First-principles data

LiHF2 in R-3m by r2SCAN meta-GGA -> volumetric mass density 2.303 g/cc, average nearest-neighbour interatomic distance 1.352 Å, unit-cell parameter a 2.959 Å, lattice constant c 13.11 Å, average distance from the Li site to its 6 nearest neighbors 2.005 Å; vs experiment: density 2.22 g/cm³, a = 3.003, c = 13.186 Å (CsCl2I type)
Mn2FeIn in P4/mmm, no. 123 by WC (remark: doubtful: it includes the strain energy of another functional's geometry) -> ΔE_f 0.32 eV/atom